monoclinic Cu4 W1 (Pm, no. 6), neutral point defect O_i, 30-atom cell, Cu-rich growth conditions by BEEF-vdW (remark: doubtful: it includes the strain energy of another functional's geometry) → formation energy -1.71 eV
Cu6SnO8 (Fm-3m), neutral Cu vacancy, 30-atom cell, from the pure elements by MS-B86bl (remark: doubtful: it includes the strain energy of another functional's geometry) → formation energy 1.04 eV
orthorhombic Al2 S1 Se2 (Imm2, no. 44), neutral point defect S_i, 45-atom host supercell, chemical potentials taken from the elemental phases by r2SCAN meta-GGA → formation energy 1.01 eV
TiMnFePt (F-43m), neutral Mn vacancy, 32-atom cell, from the pure elements by DFT (PBEsol) → formation energy 1.75 eV
orthorhombic Pb4 Sn1 Te5 (Immm, no. 71), neutral point defect Cu_i, 30-atom host supercell, chemical potentials taken from the elemental phases by r2SCAN+SOC (remark: doubtful: it includes the strain energy of another functional's geometry) → formation energy 0.95 eV
dhcp aluminum, neutral point defect V_Al (site 2 of 2), 36-atom host supercell, chemical potentials taken from the elemental phases by WC (remark: doubtful: it includes the strain energy of another functional's geometry) → formation energy 0.71 eV
trigonal Mo2 S5 Se3 Ti2 (P3m1, no. 156), neutral point defect V_Se (site 1 of 3), 36-atom host supercell, chemical potentials taken from the elemental phases by HSE06+D3(BJ) (remark: doubtful: it includes the strain energy of another functional's geometry) → formation energy 3.81 eV
monoclinic Hf1 O8 Sn1 Zn4 (P2/m, no. 10), neutral point defect V_O (next to 2 Hf and 2 Zn), 28-atom host supercell, chemical potentials taken from the elemental phases by MACE-MPA-0 (machine-learned potential) → formation energy 5.54 eV
orthorhombic Cr1 O4 Sc1 Zn1 (Imma, no. 74), neutral point defect Cr_Sc, 28-atom host supercell, chemical potentials taken from the elemental phases by HSE06 hybrid DFT (remark: doubtful: it includes the strain energy of another functional's geometry) → formation energy 3.10 eV
monoclinic Ge3 Pt6 Si1 (C2/m, no. 12), neutral point defect Ge_Pt (next to 3 Ge, 5 Pt and 2 Si), 30-atom host supercell, chemical potentials taken from the elemental phases by SevenNet-l3i5 (machine-learned potential) → formation energy 1.01 eV
orthorhombic Ti1 W1 (Pmmn, no. 59), neutral point defect V_Ti (next to 6 Ti and 8 W), 32-atom cell, Ti-rich growth conditions by HSE06 hybrid DFT (remark: doubtful: it includes the strain energy of another functional's geometry) → formation energy 2.45 eV
tetragonal Au1 Mn1 Zn2 (I-4m2, no. 119), neutral point defect Mn_Zn (site 2 of 2), 32-atom host supercell, chemical potentials taken from the elemental phases by r2SCAN meta-GGA → formation energy 0.15 eV